First-principles data

hydroxylated wz-ZnO(0001) (5.6 μ-OH nm⁻²), surface Zn atom (bonded to 3 O, and to N of the adsorbate; 0.7 Å below the adsorbate-free surface's top heavy atom) beside the adsorbed product of the step O-H* + Zr(NMe2)4 → O-Zr(NMe2)3* + HNMe2, surface concentration Γ = 0.92 nm⁻² / r²SCAN ΔSCF on r²SCAN+rVV10 geometries (remark: its lab check passed, but had no case like this; the slab has an unscreened polarization field; the slab's own field lowers the top's lines by roughly 0.2 eV against the substrate's; the product may have lower forms) / core-level Zn 2p3/2 binding-energy shift (relative to the substrate's own line) 0.00 eV / initial-state part of the Zn 2p3/2 shift (relative to the substrate's own line) -0.30 eV
bare a-InGaZnO$_{4}$, surface Zn atom (bonded to 3 O, and to Cl of the adsorbate; 1.7 Å below the adsorbate-free surface's top heavy atom) beside intact adsorbed InCl3, surface concentration Γ = 0.86 nm⁻² / r²SCAN ΔSCF on r²SCAN+rVV10 geometries (remark: its lab check passed, but had no case like this; one small patch, and a learned potential made the glass) / core-level Zn 2p3/2 binding-energy shift (relative to the substrate's own line) 0.50 eV / initial-state part of the Zn 2p3/2 shift (relative to the substrate's own line) 0.47 eV / final-state (screening) part of the Zn 2p3/2 shift (relative to the substrate's own line) 0.03 eV